DFT results

crystal, space group, method, mean atomic volume [A^3/atom]
Ga3ZnY3Ge2, P-62m, r2SCAN meta-GGA, 20